Calculated properties

Q: What does r2SCAN+SOC give for rhombohedral Ta₂VCo₃ (space group R3̄m, No. 166)?
A: The calculated electronic band gap is 0.00 eV.

Q: What does DFT (PBEsol) give for tetragonal YPt₂Ge₂ (space group I4/mmm, No. 139) (remark: without LO-TO splitting)?
A: The highest-frequency Γ mode without LO–TO splitting is 276 cm-1.